First-principles data

Formula; Space group; Case; Functional; Remark; Result
MoPt2Ag(110) surface; No. 123; 5.9 Å thick layer; r²SCAN+SOC; -; surface energy 2.2 J/m2
NaRaIrH6(110) surface; No. 216; 11.2 Å thick layer; DFT-r2SCAN; -; surface energy 0.4 J/m2
AuAg5Te8; No. 82; neutral gold self-interstitial (Au_i), 28 atoms/cell; DFT-HSE06; -; computed gap between filled and empty levels 0.000 eV
GeSe (germanium selenide); No. 166; two-dimensional structure, 1L; r²SCAN+rVV10; -; cleavage energy 0.5 J/m2
K8Na4P2BiSb; Imm2; -; DFT (LDA); doubtful: it includes the strain energy of another functional's geometry; energy of formation -0.4 eV/atom
La2PtPd2(010) surface; No. 71; 13.3 Å thick layer; DFT-HSE06; -; computed band gap 0.0 eV
LaHBr2; No. 194; two-dimensional structure, 3 monolayers; HSE06+D3; -; "height between the outermost atoms 18.25 Å; mean spacing of the layers 7.181 Å"
Y2Mn3FeGe4; C222; -; DFT-PBEsol; -; net moment 0.7 μB/atom